Simulation summary

Crystal, Space group, Theory, Longitudinal modulus used as AMSET input [GPa]
CsK(ClO4)2, "R-3m, No. 166", strained cells' stresses (r²SCAN), 25
c-Hf3N4, -, strained cells' stresses (r²SCAN), 372